Simulation summary

[PBEsol ΔSCF on HSE06 geometries] heteroepitaxial Si0.5Ge0.5 on Si(001) constrained to the substrate's in-plane lattice constant, Ge atom (bonded to 1 Si at 2.41 Å and 2 Ge at 2.46 to 2.53 Å; 2.0 Å from the defect's centre; 2.0 Å into the Si0.5Ge0.5 from the interface) at a Si vacancy (charge -1; spin moment 1 μB; 0.7 Å into the Si0.5Ge0.5 from the interface) in a stack (remark: atoms' shifts narrowly missed their lab check; one small model of the interface): initial-state Ge 2p binding energy shift relative to the same atom in the defect-free structure = -0.51 eV, final-state (screening) contribution to the Ge 2p binding energy shift relative to the same atom in the defect-free structure = -0.20 eV